Calculated properties

Q: What does transition-state theory on RPBE with r2SCAN+rVV10's prefactor give for a single Ti adatom on Cu(110) under 3% of biaxial compression (remark: not checked against measurements; the adatom is metastable, as it's lower once it enters or rearranges the surface)?
A: The hopping rate per path in the easiest direction at 25 °C is 2.1e+10 s⁻¹ and the hopping rate per path in the easiest direction at 100 °C is 5.5e+10 s⁻¹.